Calculated properties

| formula | symmetry | system | theory | vacuum work function [eV] |
|---|---|---|---|---|
| WMoC | P2$_1$/c | (100) surface | r²SCAN | 3.88 |